Simulation summary

HSE run on CsNiCl3-type rubidium cobalt trichloride, (112̄0) slab, 10.4 Å thin film (remark: doubtful: the cell's symmetry or starting geometry may have kept it from a lower structure) finished: electron affinity = 3.48 eV
r²SCAN run on Ca4MgTe5 (R-3m), (11-20) surface, 6.6 Å film finished: surface energy = 0.71 J/m²
MACE-MPA-0 (machine-learned potential) run on Pt₃CuAl₂ (P4/mmm, tetragonal) finished: bulk modulus = 182 GPa
vdW-DF run on Ir₂PdSn₄ (R3̄m, rhombohedral), (101̄1) slab, 3.6 Å thin film finished: work function = 4.11 eV